{"compound": "Li4ScF7", "space_group": "F-43m, cubic", "method": "r2SCAN", "energy of formation [eV per atom]": -3.52}
{"compound": "Zn3PF3", "space_group": "I4mm, tetragonal", "method": "r²SCAN+rVV10", "energy of formation [eV per atom]": -1.72}
{"compound": "Na2UF6", "space_group": "P321, trigonal", "method": "r²SCAN+U", "energy of formation [eV per atom]": -3.60}
{"compound": "LiPtO2", "space_group": "Pmmm, orthorhombic", "method": "r2SCAN", "energy of formation [eV per atom]": -1.15}
{"compound": "Cu2FeGaS4", "space_group": "I-4", "method": "r²SCAN+rVV10", "energy of formation [eV per atom]": -0.60}
{"compound": "LiC2O2", "space_group": "C2/m, monoclinic", "method": "r2SCAN", "energy of formation [eV per atom]": -1.12}
{"compound": "CaSn2", "space_group": "R-3m, rhombohedral", "method": "r2SCAN", "energy of formation [eV per atom]": -0.55}
{"compound": "W2Re2Al11", "space_group": "P-1, triclinic", "method": "r2SCAN", "energy of formation [eV per atom]": -0.22}
{"compound": "YGaSb2O8", "space_group": "P2/c, monoclinic", "method": "HSE06", "energy of formation [eV per atom]": -2.04}
{"compound": "SrCa(TeO3)2", "space_group": "P21/c", "method": "r2SCAN", "energy of formation [eV per atom]": -2.09}
{"compound": "K2AuC6", "space_group": "P-3m1, trigonal", "method": "r²SCAN+rVV10", "energy of formation [eV per atom]": -0.08}
{"compound": "Mg2PdSi", "space_group": "F-43m", "method": "r2SCAN", "energy of formation [eV per atom]": -0.25}
{"compound": "Hg2SCN", "space_group": "P-1, triclinic", "method": "optB88-vdW", "energy of formation [eV per atom]": 0.23}
{"compound": "SrNb2O6", "space_group": "C2/m", "method": "r2SCAN", "energy of formation [eV per atom]": -3.11}
{"compound": "Rb2ZnTe3", "space_group": "C2/m, monoclinic", "method": "r²SCAN+rVV10", "energy of formation [eV per atom]": -0.82}
{"compound": "MgPd3H", "space_group": "Pm-3m, cubic", "method": "r2SCAN", "energy of formation [eV per atom]": -0.45}
{"compound": "Sr2RhH2", "space_group": "I4/mmm", "method": "PBEsol", "energy of formation [eV per atom]": -0.47}
{"compound": "Zr5Rh3H", "space_group": "P6_3/mcm, hexagonal", "method": "r2SCAN", "energy of formation [eV per atom]": -0.64}
{"compound": "InAlSiO4", "space_group": "P63", "method": "r²SCANh", "energy of formation [eV per atom]": -2.68}
{"compound": "Mn2AgAu", "space_group": "I4/mmm, tetragonal", "method": "r2SCAN", "energy of formation [eV per atom]": -0.17}
{"compound": "BaPaP2", "space_group": "R-3m", "method": "r2SCAN", "energy of formation [eV per atom]": -1.38}
{"compound": "LaPd2Ga2", "space_group": "I4/mmm, tetragonal", "method": "r2SCAN", "energy of formation [eV per atom]": -0.83}
{"compound": "Ba(N3)F", "space_group": "P63/mmc", "method": "r2SCAN", "energy of formation [eV per atom]": -1.37}
{"compound": "PbSi2O5", "space_group": "C2, monoclinic", "method": "r2SCAN", "energy of formation [eV per atom]": -2.57}